{"formula": "amorphous Si3N4 with 4.3 NH2 and 4.3 NH per nm²", "case": "reaction [C2H3O2]* + Hf(NMe2)4 → NMe2* + [C2H3O2]Hf(NMe2)3 (Hf(NMe2)4 = tetrakis(dimethylamido)hafnium) at a full inhibitor layer of acetic acid (bound by AcOH + NH2* → C2H3O2* + NH3; 4.3 per nm²), less one molecule per cell,, 1.16 nm² cell", "xc": "r2SCAN+rVV10", "remark": "not checked against measurements; from a constrained structure, not a true saddle; its edge-sharing tetrahedra may be unusually reactive; one patch of a glass that a learned potential made; the slab has a lower form", "ΔE‡ relative to the separated reactants [eV]": 0.25, "activation energy Ea referenced to the adsorbed state [eV]": 1.39}
{"formula": "model SiOCH: methylated a-SiO2, 2.8 Si-CH3 nm⁻², 1.4 OH nm⁻²", "case": "reaction [C3H8Si]H* + RuO4 → [C3H8Si]ORuO2(OH)* at a full inhibitor layer of (dimethylamino)trimethylsilane (bound by SiMe3(NMe2) + H* → SiC3H9* + C2H7N; 0.7 per nm²), surface cell area 1.45 nm²", "xc": "rev-vdW-DF2//r2SCAN+rVV10", "remark": "not checked against measurements; an unconfirmed saddle; one patch of a glass that a learned potential made; the slab may have a lower form", "ΔE‡ relative to the separated reactants [eV]": 0.82, "activation energy Ea referenced to the adsorbed state [eV]": 1.30}
{"formula": "Cu2O(100) model of the Cu native oxide, with 5.6 bridging OH sites per nm²", "case": "reaction O-H* + Ru(tmm)(CO)3 → O-Ru(CO)3(tmm·H)* (Ru(tmm)(CO)3 = tricarbonyl(trimethylenemethane)ruthenium) at a full inhibitor layer of (dimethylamino)trimethylsilane (bound by SiMe3(NMe2) + H* → SiC3H9* + C2H7N; 2.8 per nm²), less one molecule per cell,, surface cell area 1.43 nm²", "xc": "r2SCAN+rVV10", "remark": "not checked against measurements", "ΔE‡ relative to the separated reactants [eV]": 0.45, "activation energy Ea referenced to the adsorbed state [eV]": 1.22, "change in transition-state energy due to the inhibitor (inhibited − uninhibited, most favorable site on each) [eV]": 0.26, "reaction energy with the products still adsorbed, referenced to the separated reactants [eV]": -0.03}
{"formula": "Ru (0001), bare", "case": "reaction RuO4 → RuO3* + O* at a full inhibitor layer of iodoethane (bound by EtI → C2H4* + I* + ½ H2; 2.5 per nm²), surface cell area 1.57 nm²", "xc": "r2SCAN+rVV10", "remark": "not checked against measurements; from a constrained structure, not a true saddle; the inhibitors move aside, over an unknown barrier", "ΔE‡ relative to the separated reactants [eV]": -3.86, "change in transition-state energy due to the inhibitor (inhibited − uninhibited, most favorable site on each) [eV]": 1.41}